formula & case & theory & ⟨d⟩ of the stretching bonds [angstrom] \\
\hline
SiO$_{2}$(101) (α-cristobalite, 4.9 single silanols/nm²) & band of the O-H stretch of OH bonded to Si and Sn (one mode per cell) at the reacting site before the step Sn-O-H* + HfCl4 → Sn-O-HfCl3* + HCl (earlier: SnCl4 binds at O-H and loses Cl as HCl, then H2O replaces the grafted group's Cl with OH, releasing HCl (three times)), 1.6 nm² cell & rev-vdW-DF2 & 0.979 \\